Simulation summary

| compound | space group | case | method | result |
|---|---|---|---|---|
| CaCuAl | #189 | - | r²SCAN | density of states N(E) averaged over approximately EF ± 0.2 eV 0.508 states/eV per atom |
| ZnCuSi | #216 | - | optB88-vdW | density of states N(E) averaged over approximately EF ± 0.2 eV 0.301 states/eV per atom; Fermi velocity averaged over the Fermi surface 10.60 10⁵ m/s |
| RuRhAu2 | #119 | - | GGA-PBEsol | density of states N(E) averaged over approximately EF ± 0.2 eV 1.458 states/eV per atom; Fermi velocity averaged over the Fermi surface 2.234 10⁵ m/s; G_VRH 70.32 GPa; Hill-averaged Young's modulus 192.1 GPa; elastic stiffness coefficient c11 301.7 GPa; elastic stiffness coefficient c12 217.3 GPa |
| Pd3AgCu2 | #164 | +3.6% [11-20]/[0001] shear strain | HISS | density of states N(E) averaged over approximately EF ± 0.2 eV 0.266 states/eV per atom; strain energy 2.557 meV atom⁻¹; τ_shear 1.658 GPa |